Simulation summary

V3Ta2Si in P63/mmc, #194; r2SCAN; shear modulus 77 GPa; modulus of elasticity in tension 205 GPa
Ba4NaB10O18ClF2 in P21/c, #14; r2SCAN; shear modulus 35 GPa; modulus of elasticity in tension 92 GPa